Calculated properties

| formula | space group | case | theory | result |
|---|---|---|---|---|
| PbSTeZn | P4/mmm, tetragonal | pressure: 1 GPa | PBEsol | volume 24.4 Å3/atom |
| BaFNZn | P4/nmm, tetragonal | - | HSE06@PBE | calculated Eg^dir 2.614 eV |